Computed values

Calculations on a Ge dangling bond (backed by two O and one Ge) with Sb in place of the Ge near the interface of GeO2 on Ge(001) (model 2) (1.2 Å into the amorphous GeO2 from interface 1) with hybrid DFT (HSE06) (remark: one site in one model; shallow levels aren't counted) yield a stable charge across the gap of Ge of 0.00 e.
With hybrid DFT (HSE06), we obtain for interstitial O near the interface of HfO2 on Ge(001) (7.2 Å into the Ge from interface 2, the lower (001) face of Ge against HfO2, bonded to 2 Ge at charge 0) (remark: one site in one model; shallow levels aren't counted) a stable charge across the gap of Ge of 0.00 e.
With hybrid DFT (HSE06), we obtain for interstitial H near the interface of pseudomorphic Ge on Si(001) (interface 1, 6.8 Å deep in Si, 2 bonded Si neighbours when charged +1, 1 when charged -1) (remark: one site in one model; shallow levels aren't counted) a stable charge across the gap of Ge of -1 e.